| crystal | system | functional | remark | result |
|---|---|---|---|---|
| wet-etch step in which H₃PO₄ in water breaks the Ti-O bond of the TiO₂ cluster model Ti(OH)₂F-OTi(OH)₃ | pathway with the entering group first bound to the metal, at 1 M etchant with 3 more explicit waters | B3LYP-D4/C-PCM | this method missed its lab check; rough, as its top isn't a saddle; the metal has fewer neighbors than in many solids, so may react far more easily than its film; the metal may hold too few waters; ωB97M-V's barriers on metals are below measured ones; forms with a further bridge, which can be much lower, were left out | Gibbs free energy at 25 °C of the upper point relative to the lower point (points taken from the ωB97M-V barrier) 35.6 kJ/mol |
| polar orthorhombic (Pca21) ZrO2 with Ca on 3.12% of the cation sites and compensating vacancies on 1.56% of the O sites | (001) film at -3% biaxial strain, one quasi-random Zr31CaO63 cell, lowest unconstrained path found for polarization reversal in 32 formula units | HSE06 on r2SCAN+rVV10 geometries | - | calculated band gap (at the transition state) 5.1 eV |
| the aqueous cleavage of the Si-Si bond of Si(SiH3)2(OH)-SiH3 (a cluster model of silicon) by water | 3 further explicit waters, in pure water, an alternative to the lowest path found, direct path with no adduct | ωB97M-V/SMD//B3LYP-D4 | this method missed its lab check | Gibbs free energy of activation ΔG‡ at 25 °C for the greatest climb from the reactants or any previously reached minimum 108.4 kJ/mol |
| the reaction MoCl4(g) + 2 SiH4(g) → Mo(s) + 2 SiCl2(g) + 4 H2(g) | - | optB88-vdW//rev-vdW-DF2 | this method missed its lab check, putting depositions too far uphill | ΔE_elec of reaction 0.30 eV; free energy of reaction, ΔGr, at 200 °C and a partial pressure of 1 bar for each gas -1.63 eV; free energy of reaction, ΔGr, at 300 °C and a partial pressure of 1 bar for each gas -1.99 eV; free energy of reaction, ΔGr, at 400 °C and a partial pressure of 1 bar for each gas -2.36 eV |
| β-Si₃N₄(0001) slab terminated by 6.0 NH₂ and 6.0 NH per square nanometer of surface | Cl atom (bonded to Zr; accepting an H bond from N; one of 3 alike) of intact adsorbed ZrCl4, adsorption density 0.67 nm⁻² | r2SCAN+rVV10 | - | Cl-Zr bond distance 2.38 Å; acceptor···H separation in the H bond accepted from N–H 2.59 Å; height h above the top non-H atom of the adsorbate-free slab 2.2 Å |
| bare Cu(111) | (ethylcyclopentadienyl)(pyrrolyl)ruthenium adsorbed, 0.88 nm² cell | optB88-vdW//r2SCAN+rVV10 | not checked against measurements; a lower, reacted state exists; crowded by its periodic images | E_ads of the molecule (negative = bound) -1.49 eV |
| alpha-quartz GeO₂ | substitutional F on the O site (F_O) | r²SCAN | - | nearest-neighbour F–Ge distance, charge state -1 1.90 Å; Δr(F) from the lattice site, q = -1 1.39 Å |
| c-Si | interstitial Hf (Hfᵢ), lowest-energy configuration for each charge state | HSE06 | the spin is unsure | lowest eigenvalue of the elastic dipole tensor in charge state 0 (positive for lattice expansion) 6.7 eV; second-largest principal component of the elastic dipole tensor for charge state 0 (positive if the defect expands the lattice) 7.0 eV; highest principal component of the elastic dipole tensor, P_max (charge state 0, positive for expansion of the host) 7.0 eV |
| surface-bound Co(PF₃)₄ on silicon-terminated CoSi₂(111) | - | rev-vdW-DF2 | this method missed its lab check; the surface itself rearranges | reaction energy to form it from solid cobalt and gaseous HF, PH₃ and H₂ -7.63 eV |
| pristine Co(0001) | reaction Ru(tmm)(CO)3 → C7H5O3Ru* + H* (by C-H scission; Ru(tmm)(CO)3 = tricarbonyl(trimethylenemethane)ruthenium) at a full inhibitor layer of butanethiol (bound by BuSH → C4H9S* + ½ H2; 6.1 per nm²), less one molecule per cell,, surface cell area 1.47 nm² | r2SCAN+rVV10 | - | r‡(C–H) for the reacting atoms 1.63 Å; r‡(H–Co) for the reacting atoms 1.55 Å; r‡(C–Co) for the reacting atoms 1.89 Å |
| polar orthorhombic (Pca21) Hf₀.₅Zr₀.₅O₂ with Ba on 3.12% of the cation sites and compensating vacancies on 1.56% of the O sites | single-domain (111) epitaxial film at -1% in-plane biaxial strain, single Zr₁₆Hf₁₅BaO₆₃ SQS, 1 ∥ long axis, 3 ∥ polarization defined relative to the fluorite phase | GGA-PBEsol | not checked against measurements | elastic stiffness constant C11 381 GPa; elastic stiffness constant C22 357 GPa; elastic stiffness constant C33 353 GPa; elastic stiffness constant C23 120 GPa; elastic stiffness constant C13 120 GPa; elastic stiffness constant C12 150 GPa |
| first transition state for Ga–O bond cleavage in Ga(OH)F(H₂O)-OGa(OH)₂(H₂O) (Ga₂O₃ cluster model) by H₃PO₄ in water | 3 further explicit waters, etchant at 1 mol/L, a path on which the metal first binds the new group; at this point: Ga-O forms and H transfer | ωB97M-V/SMD//B3LYP-D4 | - | Wiberg bond index of the Ga–O bond to the leaving group 0.49; IAO charge on the central Ga atom 1.40 e; leaving-oxygen IAO charge -0.82 e; bond order (Wiberg) of the nascent Ga–O bond 0.14 |